Simulation summary

With DFT (r2SCAN), we obtain for Sr2Ir2CuSi3 (Amm2) a DOS within ~0.4 eV of E<sub>F</sub> of 0.382 states/eV per atom.